Relaxed structures from a DFT study of interstitial O near the interface of HfO2/SiO2 on Si(110)

They can include metastable forms and reference structures, such as a clean host or a free molecule. Learned potentials proposed many of the starting structures, and made any amorphous part.

A periodic cell (H4Hf34O131Si122, charge -2), relaxed in r2SCAN:
291
Lattice="10.8885 0 0 0 11.549 0 -0.6497 0.8591 35.8661" pbc="T T T"
Si 2.338 5.941 0.141
Si 8.026 6.006 0.24
Si 6.693 7.971 0.209
Si 2.555 9.885 0.223
Si 6.75 3.979 0.298
Si 1.097 7.981 0.258
Si 7.861 10.046 0.283
Si 8.091 2.053 0.446
Si 2.553 2.181 0.407
Si 1.238 0.244 0.542
Si 6.466 0.399 0.464
Si 1.077 3.997 0.468
Si 3.891 5.994 2.047
Si 5.295 7.921 2.149
Si 5.331 4.093 2.229
Si 3.871 9.813 2.209
Si 9.295 9.883 2.228
Si 3.9 2.207 2.328
Si 9.305 6 2.258
Si 10.685 7.947 2.25
Si 5.155 0.232 2.355
Si 10.759 0.187 2.43
Si 9.419 2.113 2.363
Si 10.673 4.078 2.392
Si 2.567 6.003 4.085
Si 6.598 7.908 4.134
Si 6.611 0.208 4.206
Si 7.968 2.136 4.214
Si 2.523 2.175 4.233
Si 6.633 4.088 4.193
Si 7.987 6.009 4.196
Si 1.16 7.91 4.176
Si 2.549 9.808 4.182
Si 7.968 9.831 4.177
Si 1.227 0.201 4.291
Si 1.18 4.102 4.263
Si 5.259 0.213 6.123
Si 10.701 0.205 6.146
Si 3.91 2.148 6.129
Si 9.342 2.141 6.148
Si 5.266 4.074 6.11
Si 3.889 5.99 6.07
Si 9.337 5.998 6.124
Si 5.261 7.902 6.073
Si 10.719 7.906 6.127
Si 3.913 9.824 6.113
Si 9.334 9.824 6.118
Si 10.704 4.078 6.188
Si 1.202 0.2 8.021
Si 6.609 0.211 8.049
Si 6.615 4.059 8.043
Si 2.559 5.971 8.05
Si 7.971 5.99 8.033
Si 1.205 7.91 8.047
Si 6.588 7.895 8.01
Si 7.956 9.815 8.047
Si 2.554 2.136 8.054
Si 7.982 2.137 8.085
Si 1.188 4.055 8.116
Si 2.565 9.829 8.056
Si 9.395 5.996 9.9
Si 5.229 7.887 9.937
Si 10.677 11.729 9.864
Si 3.872 2.138 10.008
Si 9.381 2.124 10.005
Si 5.291 4.029 9.994
Si 3.895 5.933 10.02
Si -0.156 7.92 9.964
Si 3.889 9.828 10.027
Si 9.327 9.817 9.968
Si 5.252 11.754 9.973
Si -0.179 4.072 10.055
Si 2.345 2.165 11.836
Si 6.833 4.015 11.802
Si 8.073 5.989 11.796
Si 6.686 7.87 11.764
Si 1.098 11.728 11.752
Si 1.224 7.864 11.878
Si 8.02 9.817 11.943
Si 6.651 11.765 11.856
Si 8.094 2.052 11.984
Si 2.53 5.937 11.983
Si 2.503 9.842 11.972
Si 1.005 4.066 12.12
Si 5.346 4.088 13.526
Si 5.133 0.433 13.613
Si 3.806 2.333 13.588
Si 5.374 7.997 13.668
Si 4.089 9.913 13.747
Si -0.144 11.71 13.713
Si 4.051 5.999 13.805
Si 9.261 5.988 13.807
Si -0.086 7.767 13.799
Si 9.486 9.678 13.851
Si 9.2 1.884 14.131
Si 10.421 3.98 14.16
O 1.219 11.87 14.675
H 5.85 0.699 14.862
H 8.259 6.209 14.887
O 6.374 8.329 14.919
O 3.25 2.778 15.105
O 5.601 3.932 15.189
O 0.818 7.764 15.201
O 3.485 5.463 15.287
O 8.761 9.305 15.286
O 8.233 1.457 15.414
O 3.868 9.673 15.367
O 0.245 4.209 15.647
Si 4.076 4.012 15.856
Si 7.274 9.205 15.942
O 6.853 10.77 16.082
Si 1.245 11.519 16.249
O 0.434 10.122 16.347
Si 0.915 8.595 16.587
Si 7.622 0.548 16.657
Si 3.447 9.888 16.899
O 2.703 11.33 16.9
O 0.498 1.112 17.04
Si -0.148 4.477 17.195
O 2.42 8.654 17.175
O 9.386 5.364 17.317
O 7.174 8.452 17.335
O 4.017 3.881 17.43
O 6.522 1.369 17.533
O -0.044 8.019 17.713
O 8.799 11.611 17.65
O 10.404 3.134 18.015
O 1.033 5.244 17.982
O 4.531 9.906 18.088
Si 0.472 1.909 18.432
O 7.046 5.878 18.581
Si 8.63 5.744 18.683
O 1.928 2.3 19.019
Si 6.504 1.775 19.123
O 8.984 7.312 19.152
Hf 6.849 7.917 19.205
O 7.3 3.146 19.304
Si 10.477 7.985 19.277
Hf 3.661 3.669 19.383
Hf 9.118 11.11 19.544
Si 1.239 5.499 19.599
O -0.122 1.005 19.668
O 4.999 2.021 19.749
O 4.777 7.898 19.657
Si 4.227 9.473 19.656
O 2.822 5.531 19.805
O 7.717 9.613 19.844
O 7.269 0.603 19.984
O 8.996 4.958 20.049
O 0.577 6.938 20.003
O 10.385 9.429 19.994
O 2.728 9.789 20.108
O 5.033 4.788 20.446
O 0.57 4.306 20.455
Hf 6.992 4.524 20.704
O 5.239 10.136 20.714
O 6.753 6.695 20.961
Hf 1.577 1.48 21.147
O 3.009 2.94 21.164
Hf 4.489 6.617 21.432
Hf 6.898 10.753 21.636
O 9.013 11.265 21.575
O 3.15 12.016 21.764
Hf 10.088 4.618 21.909
O 6.361 3.055 22.032
O 3.082 7.952 21.989
Hf 4.579 2.069 22.075
O 9.553 7.455 22.106
Hf 2.487 9.988 22.141
O 0.691 11.192 22.058
Hf 9.975 9.445 22.324
O 8.074 4.99 22.498
O 7.735 9.158 22.545
O 9.477 2.846 22.656
O 3.375 5.513 22.725
O 5.669 11.973 22.674
Hf 7.733 7.095 22.805
O 1.041 2.141 22.922
O 0.509 5.499 22.977
O 5.606 7.304 23.044
O 0.953 8.776 22.975
Hf 10.125 0.856 23.378
Hf 1.779 6.939 23.417
O 3.743 2.893 23.746
Hf 7.577 2.942 23.744
O 3.852 10.051 23.651
O 8.243 1.058 23.946
O 9.688 10.447 23.999
O 5.974 4.71 24.434
Hf 4.007 4.901 24.541
Hf 4.865 8.512 24.582
O 8.404 6.662 24.714
O 3.36 7.015 24.73
O 6.374 10.068 24.699
Hf 5.063 11.64 24.708
O 6.022 1.923 24.761
Hf 1.974 2.285 24.826
O 0.241 1.131 25.109
O 3.208 0.743 25.309
O 2.147 4.263 25.34
O 0.775 6.779 25.324
O 7.98 3.545 25.607
Hf 8.201 10.398 25.742
O 5.946 7.161 25.949
Hf 7.145 5.464 25.99
Hf 9.872 7.206 26.101
O 9.595 9.068 26.148
O 4.274 9.211 26.316
O 8.994 11.932 26.577
Hf 6.436 2.318 26.747
O 3.962 5.486 26.671
O 5.41 11.922 26.689
Hf 1.816 5.718 26.88
O 1.712 2.022 26.964
Hf 0.006 12.062 27.146
O 8.634 6.093 27.302
O 4.46 2.582 27.387
O 6.289 4.277 27.368
Hf 4.55 7.566 27.418
O 7.229 9.9 27.441
O 1.816 10.821 27.41
Hf 3.418 0.733 27.456
O 0.232 4.634 27.575
O 2.536 7.538 27.649
O 0.046 7.319 27.918
Hf 1.253 9.025 28.291
Hf 4.535 4.366 28.436
O 7.165 1.779 28.483
O -0.342 1.784 28.553
O 2.56 4.599 28.557
O -0.373 10.392 28.569
Hf 1.127 3.088 28.718
O 5.221 6.204 28.942
Hf 9.754 5.722 29.005
O 5.053 8.708 28.978
Hf 6.28 10.267 29.053
O 4.38 11.407 29.087
O 2.666 1.779 29.376
O 8.269 4.607 29.74
O 8.334 11.397 29.69
Si 7.548 1.262 29.936
Si 9.774 10.668 29.996
O 1.967 9.046 30.066
O 0.22 4.433 30.171
O 4.846 3.267 30.281
O 9.404 7.043 30.342
O 7.082 8.987 30.42
Hf 4.188 1.197 30.571
Hf 5.542 7.329 30.644
O 6.19 12.229 30.632
O 8.358 2.287 30.838
O 9.526 9.36 30.804
O -0.162 11.671 30.845
Si 8.163 3.881 31.159
Si 8.392 8.108 31.169
O 4.695 5.622 31.54
O 7.229 6.892 31.498
Si 2.567 8.57 31.506
O 4.152 8.444 31.566
Si 0.065 4.028 31.744
Si 5.192 4.133 31.666
O 0.486 2.466 31.791
O 1.865 7.146 31.857
O 6.774 3.996 31.975
Si -0.065 0.993 32.176
O 9.407 4.245 32.166
O 3.456 11.85 32.184
O 2.066 9.608 32.649
O 1.098 4.811 32.709
O 4.408 3.157 32.76
O 8.644 8.432 32.819
O 9.384 1.054 32.922
Si 1.276 6.371 33.118
Si 2.406 11.097 33.151
O 1.015 11.922 33.2
O -0.202 6.868 33.506
Si 9.474 7.802 33.994
Si 4.327 3.102 34.376
O 2.231 6.566 34.448
Si 8.955 1.133 34.458
O 2.844 10.95 34.736
O 8.126 11.336 34.842
O 8.127 2.486 34.851
O 2.787 3.103 34.878
O 5.078 4.446 34.922
O 8.522 6.869 34.946
H 5.12 8.801 34.904
O 5.007 1.733 34.952
O 10.169 8.942 34.959
H -0.521 4.699 35.196
O -0.573 1.235 35.286

A periodic cell (H4Hf34O131Si122, charge -2), relaxed in r2SCAN:
291
Lattice="10.8885 0 0 0 11.549 0 -0.6497 0.8591 35.8661" pbc="T T T"
Si 2.384 5.856 0.164
Si 6.681 7.976 0.246
Si 2.548 9.864 0.214
Si 8.003 6.01 0.276
Si 1.159 7.916 0.278
Si 7.862 10.044 0.322
Si 2.584 2.143 0.426
Si 6.75 3.979 0.35
Si 1.235 0.226 0.541
Si 6.464 0.402 0.477
Si 8.087 2.054 0.486
Si 1.092 3.937 0.524
Si 3.906 5.965 2.077
Si 5.284 7.912 2.173
Si 3.862 9.804 2.211
Si 9.311 9.863 2.248
Si 5.34 4.072 2.273
Si 9.328 5.987 2.264
Si 10.713 7.927 2.257
Si 5.161 0.211 2.369
Si 10.767 0.171 2.439
Si 9.427 2.096 2.391
Si 3.914 2.185 2.351
Si 10.681 4.056 2.432
Si 2.574 5.99 4.105
Si 6.604 7.897 4.146
Si 6.622 0.189 4.215
Si 7.976 2.118 4.236
Si 2.529 2.161 4.248
Si 6.651 4.074 4.22
Si 7.998 6 4.199
Si 1.171 7.899 4.192
Si 2.555 9.799 4.191
Si 7.982 9.813 4.195
Si 1.232 0.189 4.301
Si 1.19 4.091 4.294
Si 5.269 0.202 6.131
Si 3.921 2.139 6.138
Si 5.275 4.066 6.126
Si 3.899 5.982 6.084
Si 9.346 5.992 6.131
Si 5.269 7.894 6.083
Si 10.729 7.898 6.138
Si 3.922 9.816 6.118
Si 9.343 9.814 6.133
Si 10.709 0.196 6.156
Si 9.351 2.131 6.164
Si 10.709 4.07 6.208
Si 1.213 0.195 8.026
Si 7.977 5.987 8.037
Si 6.595 7.892 8.017
Si 6.617 0.206 8.056
Si 2.564 2.132 8.06
Si 7.988 2.133 8.095
Si 1.198 4.051 8.129
Si 6.624 4.054 8.056
Si 2.568 5.966 8.059
Si 1.215 7.906 8.055
Si 2.575 9.825 8.06
Si 7.963 9.811 8.056
Si 9.403 5.997 9.901
Si 5.236 7.887 9.941
Si 10.683 11.73 9.864
Si 3.881 2.138 10.013
Si 9.39 2.125 10.008
Si 5.3 4.029 10.002
Si 3.905 5.932 10.026
Si -0.149 7.921 9.965
Si 3.898 9.829 10.03
Si 9.335 9.818 9.973
Si 5.261 11.754 9.979
Si -0.171 4.074 10.062
Si 2.348 2.17 11.834
Si 6.845 4.02 11.806
Si 8.082 5.996 11.797
Si 6.694 7.874 11.762
Si 1.104 11.733 11.75
Si 1.233 7.868 11.874
Si 8.026 9.821 11.945
Si 6.661 11.771 11.86
Si 8.104 2.057 11.983
Si 2.537 5.941 11.983
Si 2.508 9.847 11.97
Si 1.012 4.073 12.122
Si 5.354 4.098 13.524
Si 5.137 0.445 13.608
Si 3.81 2.345 13.58
Si 5.38 8.007 13.662
Si 4.097 9.925 13.74
Si -0.139 11.717 13.709
Si 4.059 6.009 13.801
Si 9.272 6 13.806
Si -0.073 7.779 13.794
Si 9.494 9.685 13.848
Si 9.21 1.896 14.126
Si 10.43 3.99 14.155
O 1.229 11.869 14.664
H 5.834 0.719 14.866
H 8.269 6.219 14.884
O 6.386 8.341 14.905
O 3.252 2.788 15.095
O 5.604 3.939 15.187
O 0.843 7.789 15.185
O 3.491 5.472 15.281
O 8.772 9.311 15.282
O 8.231 1.48 15.399
O 3.882 9.693 15.359
O 0.253 4.226 15.64
Si 4.078 4.02 15.85
Si 7.281 9.221 15.929
O 6.862 10.788 16.052
Si 1.251 11.534 16.243
O 0.44 10.139 16.355
Si 7.622 0.565 16.64
Si 0.932 8.61 16.578
Si 3.46 9.911 16.891
O 2.711 11.351 16.891
O 0.504 1.141 17.015
Si -0.155 4.495 17.184
O 2.437 8.675 17.166
O 9.378 5.382 17.293
O 7.173 8.477 17.323
O 4.016 3.889 17.422
O 6.519 1.379 17.517
O 8.804 11.627 17.625
O -0.026 8.011 17.691
O 10.39 3.15 17.999
O 1.024 5.259 17.975
O 4.551 9.939 18.072
Si 0.468 1.931 18.411
O 7.036 5.907 18.558
Si 8.619 5.77 18.657
O 1.921 2.329 19.001
Si 6.504 1.793 19.106
O 8.983 7.336 19.123
Hf 6.85 7.947 19.193
O 7.291 3.17 19.278
Si 10.48 7.999 19.253
Hf 3.654 3.686 19.374
Hf 9.128 11.119 19.518
O -0.121 1.021 19.641
Si 1.231 5.513 19.592
O 4.778 7.927 19.636
Si 4.245 9.506 19.64
O 4.998 2.035 19.735
O 2.814 5.549 19.793
O 7.725 9.636 19.83
O 7.277 0.629 19.968
O 8.982 4.988 20.025
O 0.569 6.954 19.997
O 10.394 9.445 19.957
O 2.742 9.811 20.079
O 5.029 4.815 20.418
O 0.555 4.33 20.453
Hf 6.984 4.548 20.679
O 5.26 10.165 20.696
O 6.744 6.726 20.942
Hf 1.569 1.489 21.123
O 3.007 2.954 21.151
Hf 4.488 6.641 21.4
O 9.031 11.28 21.54
Hf 6.916 10.797 21.63
O 3.156 12.029 21.721
Hf 10.073 4.714 21.898
Hf 4.578 2.067 22.05
O 6.35 3.075 22.01
O 3.085 7.974 21.97
O 0.706 11.201 21.998
O 9.545 7.449 22.105
Hf 2.487 10.014 22.107
Hf 9.979 9.47 22.315
O 8.033 5.027 22.48
O 7.73 9.189 22.532
O 9.51 2.959 22.674
O 3.381 5.533 22.695
O 5.653 11.974 22.679
Hf 7.714 7.128 22.794
O 1.048 2.119 22.91
O 0.536 5.529 22.967
O 5.591 7.324 23.025
O 0.958 8.797 22.953
Hf 10.098 0.865 23.362
Hf 1.781 6.974 23.396
O 3.856 10.083 23.62
O 3.744 2.895 23.726
Hf 7.581 3.009 23.71
O 8.204 1.127 23.778
O 9.738 10.489 23.953
O 5.959 4.735 24.423
Hf 3.998 4.899 24.494
Hf 4.836 8.535 24.547
O 8.377 6.669 24.703
O 3.345 7.023 24.72
O 6.361 10.067 24.745
Hf 5.069 11.657 24.717
O 6.024 1.93 24.765
Hf 1.963 2.284 24.794
O 0.199 1.187 25.103
O 3.209 0.753 25.303
O 2.132 4.26 25.3
O 0.753 6.792 25.316
O 7.945 3.578 25.605
O 5.929 7.206 25.942
Hf 7.119 5.499 25.992
Hf 8.051 10.299 25.981
Hf 9.845 7.197 26.082
O 9.563 9.058 26.105
O 4.205 9.24 26.266
O 8.93 11.915 26.544
O 3.946 5.496 26.631
Hf 6.405 2.374 26.734
O 5.401 11.931 26.728
Hf 1.83 5.711 26.812
O 1.71 2.026 26.937
Hf -0.046 12.063 27.097
O 8.622 6.09 27.303
Hf 3.387 0.758 27.448
O 4.445 2.591 27.447
O 6.247 4.333 27.372
Hf 4.488 7.596 27.371
O 1.766 10.847 27.41
O 0.201 4.672 27.545
O 2.463 7.549 27.595
O 7.202 9.822 27.642
O -0.06 7.38 27.939
Hf 1.192 9.026 28.264
O 7.278 1.91 28.411
Hf 4.506 4.435 28.443
O -0.359 1.764 28.53
O 2.521 4.618 28.497
O -0.45 10.414 28.513
Hf 1.119 3.071 28.675
O 4.912 8.761 28.906
Hf 9.848 5.674 28.953
O 5.092 6.286 28.968
Hf 6.062 10.395 29.189
O 4.212 11.474 29.164
O 2.606 1.875 29.421
O 8.339 4.641 29.742
O 8.219 11.433 29.682
Si 7.534 1.352 29.868
Si 9.603 10.606 29.889
O 0.251 4.329 30.135
O 1.753 8.973 30.089
O 4.784 3.429 30.317
O 9.159 9.165 30.354
O 6.109 0.894 30.514
Hf 4.112 1.328 30.615
O 9.977 6.784 30.592
Hf 5.495 7.569 30.596
O 8.39 2.296 30.815
O 6.367 9.452 30.789
O 7.423 7.083 30.932
O -0.359 11.414 30.95
Si 8.215 3.884 31.144
Si 8.837 7.79 31.138
O 3.951 8.38 31.546
Si 2.387 8.531 31.526
O 0.408 2.337 31.698
Si 0.093 3.93 31.704
Si 5.242 4.261 31.693
O 4.878 5.788 31.665
O 6.829 4.038 31.952
O 1.691 7.134 31.968
Si -0.172 0.898 32.163
O 9.455 4.215 32.166
O 3.374 11.915 32.196
O 1.96 9.633 32.638
O 1.169 4.671 32.667
O 9.012 8.235 32.705
O 4.455 3.24 32.774
O 9.305 1.051 32.943
Si 2.341 11.11 33.14
Si 1.295 6.205 33.19
O 0.927 11.897 33.209
O -0.166 6.562 33.779
Si 9.574 7.643 34.059
Si 4.35 3.125 34.388
Si 8.938 1.142 34.491
O 2.3 6.408 34.486
O 2.812 10.953 34.716
O 8.102 2.487 34.884
O 2.807 3.096 34.89
O 8.405 6.884 34.891
H 5.123 8.796 34.929
O 8.151 11.324 34.896
O 5.031 1.749 34.952
O 5.084 4.462 34.969
O 10.228 8.828 34.973
O -0.574 1.28 35.29
H -0.527 4.594 35.279

A periodic cell (H4Hf34O131Si122, charge -2), relaxed in r2SCAN:
291
Lattice="10.8885 0 0 0 11.549 0 -0.6497 0.8591 35.8661" pbc="T T T"
Si 2.394 5.887 0.184
Si 6.708 8.002 0.246
Si 2.565 9.895 0.237
Si 8.035 6.036 0.304
Si 1.174 7.953 0.306
Si 7.867 10.086 0.309
Si 2.588 2.188 0.438
Si 6.765 4.017 0.359
Si 1.25 0.26 0.548
Si 6.463 0.448 0.45
Si 8.099 2.087 0.482
Si 1.092 3.979 0.538
Si 3.921 5.995 2.092
Si 5.306 7.939 2.179
Si 3.884 9.834 2.226
Si 9.316 9.898 2.248
Si 5.354 4.101 2.284
Si 9.336 6.02 2.3
Si 10.721 7.96 2.279
Si 5.176 0.247 2.362
Si 10.777 0.203 2.445
Si 9.43 2.124 2.398
Si 3.921 2.217 2.362
Si 10.684 4.085 2.447
Si 2.584 6.018 4.118
Si 6.63 0.218 4.218
Si 7.985 2.145 4.248
Si 6.66 4.1 4.235
Si 8.005 6.028 4.228
Si 1.183 7.928 4.209
Si 6.615 7.926 4.16
Si 2.569 9.827 4.205
Si 7.993 9.843 4.201
Si 1.241 0.215 4.31
Si 2.54 2.187 4.262
Si 1.2 4.116 4.305
Si 5.278 0.226 6.139
Si 5.283 4.089 6.142
Si 3.908 6.006 6.098
Si 5.277 7.919 6.097
Si 3.931 9.841 6.136
Si 9.352 9.839 6.143
Si 10.72 0.219 6.167
Si 3.929 2.162 6.153
Si 9.362 2.154 6.176
Si 10.72 4.093 6.222
Si 9.357 6.016 6.154
Si 10.739 7.924 6.155
Si 1.221 0.216 8.04
Si 6.604 7.913 8.032
Si 6.626 0.227 8.068
Si 2.573 2.152 8.076
Si 7.998 2.153 8.109
Si 1.206 4.071 8.145
Si 6.633 4.075 8.072
Si 2.577 5.987 8.075
Si 7.986 6.008 8.058
Si 1.224 7.927 8.072
Si 2.583 9.846 8.08
Si 7.972 9.832 8.069
Si 9.409 6.016 9.924
Si 10.692 11.746 9.88
Si 9.397 2.141 10.025
Si 3.89 2.155 10.028
Si 5.309 4.046 10.019
Si 3.913 5.95 10.041
Si -0.141 7.939 9.982
Si 5.245 7.905 9.957
Si 9.342 9.835 9.988
Si 5.27 11.771 9.993
Si -0.165 4.09 10.077
Si 3.906 9.847 10.051
Si 2.357 2.183 11.849
Si 6.851 4.035 11.826
Si 8.088 6.011 11.821
Si 6.699 7.891 11.783
Si 1.113 11.746 11.766
Si 1.242 7.884 11.89
Si 6.667 11.784 11.878
Si 8.11 2.071 12.001
Si 2.542 5.955 11.997
Si 8.036 9.835 11.963
Si 2.521 9.862 11.997
Si 1.019 4.085 12.137
Si 5.359 4.108 13.544
Si 5.144 0.456 13.63
Si 3.815 2.354 13.599
Si 5.382 8.015 13.684
Si -0.129 11.729 13.726
Si 4.061 6.018 13.817
Si 9.281 6.008 13.828
Si -0.063 7.786 13.808
Si 4.104 9.936 13.78
Si 9.504 9.695 13.869
Si 9.213 1.903 14.145
Si 10.44 3.997 14.173
O 1.246 11.887 14.676
H 5.847 0.748 14.882
H 8.285 6.23 14.912
O 6.392 8.328 14.932
O 3.256 2.796 15.116
O 5.606 3.951 15.209
O 0.863 7.783 15.196
O 3.491 5.483 15.298
O 8.774 9.322 15.301
O 8.226 1.482 15.415
O 3.895 9.708 15.405
O 0.273 4.226 15.657
Si 4.079 4.032 15.865
Si 7.283 9.218 15.947
O 6.851 10.783 16.069
O 0.453 10.138 16.34
Si 1.258 11.538 16.251
Si 7.605 0.567 16.648
Si 0.939 8.613 16.582
Si 3.462 9.919 16.935
O 2.705 11.357 16.93
O 0.481 1.128 17.02
Si -0.123 4.493 17.203
O 2.433 8.681 17.199
O 9.412 5.38 17.326
O 7.181 8.475 17.345
O 4.01 3.904 17.44
O 6.498 1.373 17.531
O 8.778 11.636 17.646
O -0.053 8.033 17.68
O 10.405 3.152 18.016
O 1.067 5.251 17.989
O 4.548 9.944 18.125
Si 0.451 1.909 18.42
O 7.049 5.874 18.561
Si 8.63 5.736 18.684
O 1.913 2.293 19.007
Si 6.483 1.769 19.125
O 8.987 7.308 19.146
Hf 6.855 7.907 19.204
Si 10.472 7.996 19.243
O 7.291 3.131 19.313
Hf 3.635 3.688 19.384
Hf 9.061 11.112 19.537
O -0.144 1.001 19.649
Si 1.25 5.537 19.605
O 4.973 2.035 19.74
O 4.787 7.906 19.659
Si 4.249 9.483 19.687
O 2.833 5.565 19.837
O 7.69 9.611 19.856
O 7.212 0.584 19.998
O 0.6 6.986 19.973
O 10.36 9.434 19.97
O 8.983 4.954 20.055
O 2.739 9.778 20.111
O 0.56 4.355 20.452
O 5.024 4.762 20.472
Hf 6.995 4.508 20.72
O 5.238 10.112 20.795
O 6.744 6.67 20.953
Hf 1.579 1.448 21.098
O 2.973 2.947 21.152
Hf 4.495 6.617 21.419
O 8.998 11.279 21.556
Hf 6.896 10.748 21.726
O 3.158 12.008 21.724
Hf 10.1 4.677 21.927
Hf 4.578 2.074 22.014
O 6.376 3.039 22.042
O 3.103 7.955 22.02
O 0.7 11.167 21.994
O 9.587 7.363 22.076
Hf 2.487 9.985 22.137
Hf 9.993 9.397 22.249
O 8.07 4.99 22.518
O 7.822 9.112 22.493
O 9.48 2.885 22.686
O 5.631 12.02 22.67
O 3.419 5.556 22.79
Hf 7.763 7.071 22.81
O 1.026 2.103 22.873
O 0.58 5.509 22.958
O 5.636 7.343 23.009
O 0.951 8.757 22.96
Hf 10.119 0.852 23.298
Hf 1.793 6.963 23.481
O 3.766 2.847 23.731
O 3.802 10.074 23.688
Hf 7.577 2.943 23.774
O 8.238 1.019 23.914
O 9.721 10.445 23.884
O 6.007 4.65 24.403
O 6.386 10.137 24.441
Hf 4.046 4.787 24.514
Hf 4.933 8.543 24.5
O 8.381 6.763 24.743
Hf 5.03 11.67 24.702
O 6.055 1.887 24.826
Hf 1.91 2.236 24.784
O 3.353 7.154 24.824
O 0.203 1.079 25.064
O 2.053 4.226 25.192
O 3.181 0.768 25.326
O 0.642 6.736 25.34
O 7.99 3.551 25.635
Hf 8.267 10.475 25.561
O 5.865 7.072 25.838
Hf 7.153 5.49 26.016
O 9.798 9.262 26.066
Hf 9.82 7.366 26.17
O 4.535 9.286 26.335
O 3.863 5.349 26.561
O 8.899 11.996 26.577
O 5.373 11.853 26.724
Hf 6.462 2.332 26.803
Hf 1.712 5.546 26.76
O 1.622 2.068 26.929
O 7.237 9.692 27.012
Hf -0.075 12.035 27.142
Hf 4.269 7.395 27.166
O 4.445 2.617 27.333
O 8.592 6.147 27.327
O 6.272 4.289 27.372
O 2.261 7.441 27.435
O 1.795 10.855 27.439
Hf 3.312 0.853 27.483
O 0.133 4.647 27.615
O -0.194 7.482 28.049
Hf 5.656 10.077 28.154
Hf 1.21 9.028 28.3
Hf 4.507 4.377 28.453
O 2.513 4.561 28.481
O -0.364 1.738 28.571
O 6.962 1.781 28.588
O -0.419 10.416 28.565
O 5.147 6.293 28.695
O 4.306 8.632 28.726
Hf 1.086 3.048 28.779
Hf 9.795 5.735 29.01
O 4.34 11.527 29.061
O 2.627 1.83 29.355
O 8.287 11.491 29.722
O 8.278 4.697 29.758
O 6.4 9.346 29.768
Si 9.609 10.634 29.938
Si 7.426 1.254 30.029
O 1.764 8.937 30.124
O 0.227 4.385 30.17
O 4.769 3.333 30.275
Hf 5.439 7.651 30.314
O 9.182 9.207 30.459
Hf 4.204 1.222 30.619
O 9.839 6.786 30.69
O 8.364 2.326 30.775
O 6.121 0.97 30.943
O -0.287 11.417 30.973
Si 8.166 3.888 31.141
O 7.273 7.264 31.067
Si 8.746 7.858 31.217
O 4.785 5.754 31.324
Si 2.485 8.539 31.534
O 4.069 8.486 31.492
Si 5.193 4.264 31.607
O 0.427 2.369 31.681
Si 0.056 3.959 31.735
O 6.774 4.085 31.937
O 1.863 7.103 31.978
Si -0.133 0.918 32.166
O 9.41 4.208 32.176
O 3.388 11.883 32.197
O 1.126 4.699 32.707
O 2.021 9.604 32.672
O 4.398 3.356 32.77
O 8.932 8.293 32.792
O 9.341 1.091 32.94
Si 1.335 6.236 33.198
Si 2.361 11.101 33.157
O 0.96 11.911 33.22
O -0.115 6.684 33.74
Si 9.59 7.698 34.095
Si 4.348 3.203 34.377
Si 8.96 1.178 34.485
O 2.318 6.415 34.516
O 2.83 10.964 34.738
O 5.035 1.82 34.932
O 8.13 2.525 34.886
O 2.813 3.16 34.91
H 5.144 8.806 34.935
O 8.164 11.364 34.89
O 5.095 4.526 34.977
O 8.492 6.875 34.968
O 10.235 8.887 35.012
O -0.555 1.304 35.292
H -0.515 4.659 35.279
